Simulation summary

CCSD(T)//ωB97X-D3(BJ) run on gas-phase dissociation CH2tBu → tBu + CH2, parent molecule: neopentyl radical (remark: not checked against measurements) finished: 0 K bond dissociation energy = 4.06 eV
r2SCAN-D4/SMD//B3LYP-D4 run on the aqueous cleavage of the Si-O bond of Si(OSiH3)(OH)2-OSiH3 (a cluster model of SiO2) by OH⁻, 3 further explicit waters, etchant at 1 mol/L, associative path (remark: this method missed its lab check) finished: ΔG of the reactant complex vs. separated reactants (25 °C) = -21.2 kJ/mol, activation free energy ΔG‡ from the isolated reactants to TS1 at 25 °C (H transfer with formation of the Si-O bond) = 33.3 kJ/mol, G_rel of the intermediate (adduct, 25 °C, separated reactants as reference) = -0.2 kJ/mol, ΔG of TS2 vs. separated reactants (Si–O cleavage, 25 °C) = 23.4 kJ/mol, product-complex free energy at 25 °C, referenced to the free reactants = -26.5 kJ/mol
ωB97M-V//ωB97X-D3(BJ) run on gas-phase GeH2(NH3) fragmentation yielding GeH2 and NH3 (remark: not checked against measurements) finished: 0 K bond dissociation energy = 0.88 eV
DD-RSH-CAM run on monoclinic Al7BN8 (Cm), P_{B}, alloy with an ordered atomic arrangement (remark: this charge state isn't settled) finished: shortest P–N bond length, q = +2 = 1.68 angstrom, displacement of P from the lattice site in charge state +2 = 0.04 angstrom, shortest P–N bond length, q = 0 = 1.75 angstrom, displacement of P from the lattice site in charge state 0 = 0.06 angstrom, shortest P–N bond length, q = -2 = 1.81 angstrom, displacement of P from the lattice site in charge state -2 = 0.50 angstrom
LC-ωPBE-D3(BJ)/SMD//B3LYP-D4 run on Si-N bond breaking by H2O (H2SO4-assisted, aqueous, Si3N4 cluster model Si(NH2)3-NHSiH3), associative alternative to the most favorable pathway found, 1 M etchant as a preformed complex, 3 added explicit waters (remark: this method missed its lab check; rough, as a constrained structure stands in for a saddle; ωB97M-V's Si-N barriers are far below those from measured etch rates) finished: largest free energy barrier at 25 °C measured from the reactants or any preceding minimum = 54.8 kJ/mol
RPBE//rev-vdW-DF2 run on reaction Rh(acac)(CO)2* → Rh(CO)2* + acac* on Rh(111) precovered with 5.7 NH per nm², 1.57 nm² cell, acac: acetylacetonate (remark: DFT didn't follow the whole path) finished: forward activation barrier from the adsorbed reactant = 2.39 eV, TS energy vs. gas-phase reactant = 2.20 eV, TS energy shift, covered minus clean surface, gas-referenced = 1.97 eV
r2SCAN run on pristine In–O bond near the a-Al2O3/bixbyite In2O3(001) interface, 0.6 Å into the bixbyite In2O3 from interface 2, total charge 0, reaction: In-O + H2 → In-H + H-O (remark: one path at one site in one model; not checked against measurements) finished: energy change from the isolated neutral site and gaseous H2 to the initial state = 0.55 eV, saddle-point energy relative to the neutral site and H2 at infinite separation = 1.92 eV
PBE0-D3(BJ)//ωB97X-D3(BJ) run on gas-phase dissociative electron attachment e⁻ + GeEtCl2 → GeEtCl⁻ + Cl (remark: not checked against measurements) finished: thermochemical threshold at 0 K = 1.70 eV
rev-vdW-DF2 run on CH3C(CH)NC adsorbed on Ni/Si-terminated NiSi(111) (remark: the surface itself rearranges) finished: net adsorbate charge (Bader partitioning of the electron density) = -2.76 e, work function change upon adsorption at one adsorbate per 1.16 nm² = -0.58 eV, largest harmonic frequency of the adsorbed species = 3049 cm-1
PBEsol run on B-substituted wurtzite Al0.67Sc0.33N (8.33% cation-site substitution), ε = 0% (biaxial), (0001) film, Al28Sc16B4N48 SQS supercell, collective wurtzite-to-wurtzite inversion via the layered-hexagonal geometry finished: P_s = ΔP/2 along the c axis = 95.5 μC/cm2
r2SCAN+rVV10 run on α-cristobalite SiO2(101) with 4.9 Si-H per nm², etch step (*O)3SiH + HCl(g) → (*O)2SiHCl + *OH (HCl breaking the Si-O back bond), lateral cell size: 1.63 nm² (remark: charges from the smooth valence density) finished: net Bader charge on the Si atom involved in the reaction at the transition state = 3.02 e, net Bader charge on the O atom involved in the reaction at the transition state = -1.56 e, net Bader charge on the Cl atom involved in the reaction at the transition state = -0.74 e, net Bader charge on the H atom involved in the reaction at the transition state = 0.70 e
LAK ΔSCF on r2SCAN geometries run on amorphous indium gallium zinc oxide with an atomic ratio of In:Ga:Zn = 1:1:4, O atom (of a hydroxyl; neighbours Zn at 2.01 Å (which has 4 O), Zn at 2.09 Å (5 O), In at 2.21 Å (6 O); H at 0.974 Å; 0.97 Å from the defect) at interstitial H (charge +1; as a hydroxyl; nearest metals Zn at 2.3 Å, Zn at 2.5 Å, Zn at 2.5 Å, In at 2.6 Å and Ga at 2.7 Å) (remark: a learned potential made the glass; without the cell's charged background, about 0.2 eV higher per unit of positive charge) finished: ΔE_B(O 1s) with respect to the pristine-film O average = 2.00 eV
ωB97M-V//r2SCAN+rVV10 run on β-ZrF4(100) with one added ZrF4 unit, reaction Zr* + 4 F* + Hacac(g) → ZrF3(acac)(g) + HF(g) at the added Zr atom (originally bonded to 6 F), 1.54 nm² cell (remark: r2SCAN+rVV10 missed its lab check on which materials etch) finished: ΔE_rxn per atom removed (overall reaction) = 1.74 eV
DD-RSH-CAM run on rutile (TiO2), Sc_{Ti} finished: shortest Sc–O bond length, q = +1 = 1.97 angstrom, displacement of Sc from the lattice site in charge state +1 = 0.29 angstrom, shortest Sc–O bond length, q = -1 = 2.07 angstrom, displacement of Sc from the lattice site in charge state -1 = 0.00 angstrom
PBEsol run on hexagonal Ti5Si3, r2SCAN lattice parameters and atomic positions finished: ρλ along the a axis at constant λ = 26.3 ×10⁻¹⁶ Ω m², ρ₀λ product along c (constant mean free path approximation) = 16.4 ×10⁻¹⁶ Ω m², ρ×λ figure of merit (constant mean free path, from the isotropic average of the conductivity tensor) = 21.9 ×10⁻¹⁶ Ω m²
transition-state theory on r2SCAN+rVV10 run on hydroxylated monoclinic ZrO2(-111), with 4.5 bridging OH per nm², reaction O-[C6H11]* + Ru(EtCp)2 → O-Ru(EtCp)* + [C6H11]EtCp* (Ru(EtCp)2 = bis(ethylcyclopentadienyl)ruthenium) at a full inhibitor layer of 3-hexyne (bound by hexyne + H* → C6H11*; 3.0 per nm²), 1.33 nm² cell, gas at 10 Pa (remark: not checked against measurements; from a constrained structure, not a true saddle; the final products' energy is unknown; with estimated vibrations) finished: base-10 logarithm of the per-site net rate in s⁻¹ at 150 °C, assuming no competing reactions = -91.4, base-10 logarithm of the per-site net rate in s⁻¹ at 250 °C, assuming no competing reactions = -74.3, base-10 logarithm of the per-site net rate in s⁻¹ at 350 °C, assuming no competing reactions = -62.7
r2SCAN+rVV10 run on Hf(NEtMe)4 adsorbed on bare W(110), molecular adsorbate, areal density 0.67 nm⁻² finished: Bader net charge on the adsorbed molecule or its fragments = -0.35 e, Φ(with adsorbate) − Φ(without adsorbate) = -1.72 eV
r2SCAN run on amorphous In-Ga oxide (In:Ga = 3:1), In atom (bonded to 6 O; 2.87 Å from the defect) at interstitial H (charge -1; as H on metal; nearest metals Ga at 1.7 Å, In at 1.7 Å, Ga at 2.6 Å, In at 2.9 Å and In at 3.4 Å) (remark: not checked against measurements; a learned potential made the glass; usually not the lowest form at this charge; includes a lasting rearrangement of the glass; without the cell's charged background, about 0.2 eV higher per unit of positive charge; with the core hole its sign may differ) finished: initial-state In 1s core-level binding energy shift relative to the In average in the defect-free film = -0.24 eV, initial-state In 1s core-level shift (CLS) from the same atom's binding energy in the pristine structure = -0.09 eV
rev-vdW-DF2 run on antimony cluster (n = 4) on a monolayer WS2 support, lowest-energy structure found, unreacted with the surface (remark: the same calculation in r2SCAN+rVV10 missed its lab check) finished: E_b = [n E_adatom/slab − E_cluster/slab − (n − 1) E_slab]/n = 2.28 eV, dissociation energy for loss of one atom as an isolated adatom = 3.67 eV, E_b/n relative to isolated gas-phase atoms (positive = bound) = 2.57 eV, energy cost of dividing into two surface-bound clusters with 2 and 2 atoms = 2.93 eV
HSE06 (partly with r2SCAN force constants) + T-matrix and Boltzmann transport run on MgO, C_{Mg}, 1 × 10²⁰ defects per cm³ in the -2 charge state, 2 unpaired spins each, carbon displaced to an interstitial-like position next to its vacated site, excluding scattering by free carriers (remark: the same calculation in r2SCAN missed its lab check on dopants that give free carriers; the defect's scattering is probably a little low; leaves out scattering by the defect's spin or reorientation) finished: lattice thermal conductivity κ_L at 300 K including only the force-constant perturbation of the defect = 32.4 W/(m K)
a collision-limit estimate on PBE0-D3(BJ) run on the gas-phase reaction SeMe(OSiMe3) → SeMe + OSiMe3 (remark: not checked against measurements) finished: upper-bound log10 k(p→∞) at 200 °C, with k in s⁻¹ = -10.4, upper-bound log10 k(p→∞) at 300 °C, with k in s⁻¹ = -5.3, upper-bound log10 k(p→∞) at 400 °C, with k in s⁻¹ = -1.8
ωB97M-V//ωB97X-D3(BJ) run on gaseous OsH, name: osmium monohydride (remark: not checked against measurements) finished: vertical ionization energy = 8.34 eV, adiabatic IE = 8.34 eV, electron affinity at the fixed neutral geometry = 0.74 eV
PBEsol run on rutile-type TiO2 with 1 substitutional Er on the Ti sublattice and 1 interstitial H per 8-formula-unit cell, stress-free P1 structure, lowest-energy arrangement identified (remark: not checked against measurements; 4f levels left out) finished: calculated E_g = 2.23 eV
HSE06 run on cubic BAs, H_{i}, lowest formation energy configuration for each q (remark: not checked against measurements) finished: V_rel (q = 0) = 8.7 Å3, slope of the defect formation energy versus biaxial strain in the (001) plane (tensile positive) for charge state 0 = -120 meV/%, lowest slope of formation energy vs. tensile strain among defect orientations, uniaxial stress along [110], charge 0 = -107 meV/%, maximum ∂E_form/∂ε over orientations, uniaxial tension along [110] with lateral relaxation, charge state 0 = -10 meV/%